When LaAu5 (P6/mmm) is calculated with SCAN+rVV10, the formation energy is -0.57 eV per atom.